Simulation summary

r2SCAN run on Pt2In2As (P3m1) finished: volume = 20.2 Å³ per atom
r2SCAN run on Y2BeO4 (Pnma, no. 62) (remark: without LO-TO splitting) finished: highest zone-center phonon = 1083 cm⁻¹
r2SCAN run on ZnPd3Se4 (P-43n, no. 218), (100) facet finished: work function = 5.19 eV
r2SCAN run on CaV4O11 (Cmcm, no. 63) finished: computed least direct gap = 2.53 eV
r2SCAN run on CsZn2Bi2 (I4/mmm, no. 139) finished: magnetic moment = 0.00 μB per atom
r2SCAN+U run on Ni17O24 (P2/m) finished: density = 5.56 g/cm³, energy above competing phases = 61 meV/atom
r2SCAN run on SrAl2Ge2 (Pnma, no. 62) finished: magnetic moment = 0.00 μB per atom
r2SCAN run on α-molybdenum disilicide (I4/mmm, no. 139), (101) facet finished: work function = 5.07 eV; vs measured: MoSi2 (I4/mmm): work function = 4.73 eV
r2SCAN run on ordered Mg0.5Zn0.5O (P6_3/mmc, no. 194) finished: magnetic moment = 0.00 μB per atom
r2SCAN+rVV10 run on Cd2Ge2As3P (C2, no. 5) finished: formation energy = -0.14 eV per atom
PBE0 run on K2BaHgSb2 (Pmc2_1, no. 26) finished: computed least direct gap = 0.70 eV, density = 4.91 g/cm³
r2SCAN run on BaS2O6F2 (P-3m1, no. 164) finished: volume = 16.6 Å³ per atom
r2SCAN run on Mg3Al13O2 (P-3m1, no. 164) finished: formation energy = -0.60 eV per atom
r2SCAN+U run on Ti3V2O11 (C2/c) finished: shear modulus = 93 GPa, Young's modulus = 237 GPa
HSE06 run on Pt2GeP2S (Pc, no. 7), temperature: 300 finished: lattice thermal conductivity in its best direction at 300 K by the Boltzmann equation in HSE06 = 46.54 W/(m K), mean lattice thermal conductivity with one isotope of each element at 300 K by the Boltzmann equation in HSE06 = 46.16 W/(m K), share of the heat-carrying phonons' scattering that is by four-phonon collisions at 300 K by the Boltzmann equation in HSE06 = 2.7 %, free path beyond which half of the heat is carried at 300 K by the Boltzmann equation in HSE06 = 262.4 nm, lattice thermal conductivity along a at 300 K by the Boltzmann equation in HSE06 = 43.14 W/(m K), lattice thermal conductivity along b at 300 K by the Boltzmann equation in HSE06 = 43.20 W/(m K)
r2SCAN run on CuZnS2 (R3m, no. 160) finished: volume = 18.2 Å³ per atom
r2SCAN run on HgTi2O5 (P-1), gap: HSE06, wavelength: 589, thickness: 500 finished: computed Kane energy of the transition across the least direct gap = 0.01 eV
HSE06, on the structure from r2SCAN+rVV10, of the electrons alone, at long wavelengths run on TlIn2I3 (P-3m1) finished: birefringence in HSE06 = 0.004, refractive index in HSE06 = 2.668
r2SCAN+rVV10 run on K2Sn2O3 (C2/m, no. 12) finished: computed band gap = 1.35 eV
r2SCAN+U run on ZnNiGe2O6 (R3) finished: shear modulus = 87 GPa, Young's modulus = 229 GPa
r2SCAN+rVV10 run on rhombohedral germanium selenide finished: shear modulus = 27 GPa, Young's modulus = 67 GPa
r2SCAN+U run on ZnNi3O4 (Pm-3m, no. 221) finished: magnetic moment = 0.00 μB per atom
r2SCAN run on BaSi(PO4)2 (C2/m) finished: lattice thermal conductivity along a at 600 K by the Boltzmann equation in r2SCAN = 2.87 W/(m K), lattice thermal conductivity along b at 600 K by the Boltzmann equation in r2SCAN = 4.30 W/(m K), lattice thermal conductivity along c at 600 K by the Boltzmann equation in r2SCAN = 1.66 W/(m K), free path beyond which half of the heat is carried at 600 K by the Boltzmann equation in r2SCAN = 2.3 nm, mean lattice thermal conductivity with one isotope of each element at 600 K by the Boltzmann equation in r2SCAN = 2.94 W/(m K), share of the heat-carrying phonons' scattering that is by four-phonon collisions at 600 K by the Boltzmann equation in r2SCAN = 18.0 %
r2SCAN, with independent particles run on cubic ReO3 (Pm-3m) finished: film's extinction coefficient k at 193 nm = 0.59, film's refractive index n at 193 nm = 1.24